4H-zinc sulfide (space group #186) ((11-20) plane strained biaxially by +1%) was studied in DFT (PBEsol), where its median of the optical transition energies equals 6.109 eV, its ΔE vs. the undeformed cell equals 1.494 meV atom⁻¹ and its avg. in-plane stress (+ = tension) equals 1.379 GPa.
Within r2SCAN meta-GGA, Ca3In2O6 (calcium indium oxide) (space group #139) (at the lattice parameters of Sr3In2O6) is found to have a median of the optical transition energies of 7.245 eV.
Within r2SCAN meta-GGA, lutetium arsenate (LuAsO4) (space group #141) is found to have a median of the optical transition energies of 10.63 eV.
Within LAK, RaPtCl6 (radium platinum chloride) (space group #166) ((0001) plane strained biaxially by +1.5%) is found to have a median of the optical transition energies of 7.591 eV.